First-principles data

We ran DFT-PBEsol on monoclinic Pd2CoSn4 (C2/m) ((001) biaxial strain, ε = +1.5%) and found that its computed band gap is 0.00 eV.